Crystal, Space group, System, Functional, Result
monoclinic TaVMoO8 (tantalum vanadium molybdenum oxide), "Cm, monoclinic", -0.75% biaxial strain in the (010) plane, MACE-MPA-0 (machine-learned potential), "energy relative to the unstrained cell 1.142 meV/atom; mean in-plane stress, positive in tension -1.797 GPa"
GaSb (gallium antimonide), -, "-2.4% uniaxial strain along [001], other dimensions held", LDA, "energy relative to the unstrained cell 4.743 meV/atom; uniaxial stress, positive in tension -2.187 GPa"
trigonal WMoSTe3, "P3m1, trigonal", "+2% uniaxial strain along [1-100], other dimensions held", rVV10, "energy relative to the unstrained cell 4.022 meV/atom; uniaxial stress, positive in tension 2.587 GPa"
monoclinic W3MoS2Se6, "Pm, monoclinic", "+3% uniaxial strain along [010], other dimensions held", LDA, "energy relative to the unstrained cell 10.61 meV/atom; uniaxial stress, positive in tension 5.631 GPa"
high cristobalite (SiO2), -, +1% biaxial strain in the (110) plane, PBE, "energy relative to the unstrained cell 2.494 meV/atom; mean in-plane stress, positive in tension 2.496 GPa"
Sc2O3, R-3c, -3% uniaxial strain along [1-100], PET-OMat-S (machine-learned potential), "energy relative to the unstrained cell 7.401 meV/atom; uniaxial stress, positive in tension -6.568 GPa"
w-BN, -, -2.4% uniaxial strain along [11-20], GFN1-xTB (tight binding), "energy relative to the unstrained cell 9.671 meV/atom; uniaxial stress, positive in tension -22.25 GPa"
Ge2SiN4, I-42d, "-3.6% biaxial strain in the (001) plane, other dimensions held", PET-OMat-S (machine-learned potential), "energy relative to the unstrained cell 42.92 meV/atom; mean in-plane stress, positive in tension -18.30 GPa"
rhombohedral BiSbSe2Te, "R3m, rhombohedral", -1.5% biaxial strain in the (0001) plane, PBE+D3(BJ), "energy relative to the unstrained cell 3.271 meV/atom; mean in-plane stress, positive in tension -1.227 GPa"
orthorhombic Fe-Pt-Pd-Ni compound Fe2PtPdNi4, "Amm2, orthorhombic", "-1.5% uniaxial strain along [001], other dimensions held", PET-OMat-S (machine-learned potential), "energy relative to the unstrained cell 2.081 meV/atom; uniaxial stress, positive in tension -3.563 GPa"
tetragonal Mn-Zn-Al compound Mn2ZnAl, "P4/mmm, tetragonal", +1.5% shear strain between [110] and [001], PET-OMat-S (machine-learned potential), energy relative to the unstrained cell 0.968 meV/atom; shear stress 1.573 GPa
ScTe, P63/mmc, +1.5% uniaxial strain along [11-20], PET-OMAD-S (machine-learned potential), "energy relative to the unstrained cell 0.871 meV/atom; uniaxial stress, positive in tension 0.767 GPa"
hexagonal Eu-Y-Ru-Al compound EuYRu4Al6, "P6/mmm, hexagonal", +2.25% shear strain between [1-100] and [0001], PET-OMat-S (machine-learned potential), energy relative to the unstrained cell 1.743 meV/atom; shear stress 1.414 GPa
monoclinic In4S5Se, "C2, monoclinic", -0.5% uniaxial strain along [100], PET-OMAD-S (machine-learned potential), "energy relative to the unstrained cell 0.127 meV/atom; uniaxial stress, positive in tension -0.364 GPa"
rhombohedral BiSb3Te6, "R3m, rhombohedral", "+1% biaxial strain in the (0001) plane, other dimensions held", SevenNet-0+D3(BJ) (machine-learned potential), "energy relative to the unstrained cell 1.796 meV/atom; mean in-plane stress, positive in tension 0.864 GPa"
CdBrI, -, "atomically thin sheet, +0.8% biaxial strain in its plane", PET-OMat-S (machine-learned potential), "energy relative to the unstrained cell 0.657 meV/atom; mean in-plane stress, positive in tension 0.253 N/m"